Computed values

At the r²SCAN+D3(BJ) level, rock-salt zinc sulfide shows an energy relative to the zinc blende structure of 294.0 meV/atom.
At the PET-OMat-S (machine-learned potential) level, B1 zinc selenide (remark: doubtful: it includes the strain energy of another functional's geometry) shows an energy relative to the zinc blende structure of 314.4 meV/atom.
At the revPBE level, GaP (gallium phosphide) (space group R3̄m, no. 166) (remark: doubtful: it includes the strain energy of another functional's geometry) shows an energy relative to the zinc blende structure of 134.4 meV/atom.
According to LDA, AlAs (aluminum arsenide) (space group Cmcm, no. 63) (remark: doubtful: it includes the strain energy of another functional's geometry) has an energy relative to the zinc blende structure of 209.6 meV/atom.